DFT results

formula; space group; functional; heat of formation [eV atom⁻¹]
NiScAlS4; Pnma, No. 62; r2SCAN+rVV10; -1.37
TlAlTe2; I-42d, No. 122; r²SCAN; -0.50
V3NiSb5; C2/m, No. 12; r2SCAN+rVV10; -0.09
Cr9Te; P-3m1, No. 164; r2SCAN+rVV10; 0.02
Cs3FeI3Br2F; P1; r2SCAN+U; -1.59
C26H26O2N10S14; P-1, No. 2; HSE06+D3; 0.03
ScTiOsAu; P4/nmm, No. 129; GGA-PBEsol; -0.57
NiIr2O5; Cmc21; r2SCAN+U; -1.03
RbLiHfTeO6; R3, No. 146; r2SCAN+rVV10; -2.23
Sr3HfO5; P-4n2, No. 118; r²SCAN; -3.31
TbIrH3; Cmcm, No. 63; r²SCAN; -0.73
MgMoF8; P2/c, No. 13; HSE06+D3; -2.82
CuMgGe3N5; P222_1, No. 17; r²SCAN; -0.18
RaBiO3; R-3, No. 148; LAK; -1.89
CrV3O6; Ia-3, No. 206; r2SCAN+U; -2.48
ScNbFe3Ni; R3m; revTPSS; -0.20